Computed values

Crystal, Space group, Case, Functional, avg. NN distance at the Ru site (6 neighbors) [Å]
Ru2Nb2CN3, No. 10, -, DFT (r2SCAN), 2.190
Ru2BaKO6, No. 47, in the KBaTi2O6 lattice, DFT-PBEsol, 1.978